First-principles data

[DFT-r2SCAN] TaNb2AsO10 in Pm: calculated Eg^dir = 1.200 eV
[DFT (LDA)] CdIn2Se4 in Fd-3m, constrained to the CdIn2S4 lattice: me* = 0.07 m_e [expt.: unstrained CdIn2Se4 (α, P-42m): electron mass 0.15 m_e (300 K, thermoelectric power)]
[DFT-PBEsol] ilmenite CdTiO3 in R-3 (remark: doubtful): directionally averaged hole effective mass (harmonic mean) = 1.388 m_e
[DFT (LDA)] InAl3P4 in Pm, pressurized to 0.5 GPa (remark: doubtful): me* = 0.31 m_e